[GGA-PBEsol] CuPt-ordered Ga2PAs, -1.5% isotropic strain within the (11-20) plane: theoretical smallest direct gap = 0.950 eV; vs observed: GaP0.5As0.5 (alloy, F-43m): smallest direct gap = 2.04 eV (polycrystal, 1e+17 carriers per cm³, 300 K, electroreflectance)
[revPBE] WGeSi (I4mm, No. 107) (remark: doubtful: it includes the strain energy of another functional's geometry): energy of formation = -0.03 eV/atom
[GGA-PBEsol] TiLuSeO6 (P312, No. 149), 8 GPa (remark: doubtful: the average over energy may be far from the value at the Fermi level itself, and can even change the other way): density of states within about 0.2 eV of the Fermi level = 0.462 states/eV per atom
[DFT-LDA] Ge2SSe (Pmn2_1, No. 31): energy of formation = -0.29 eV/atom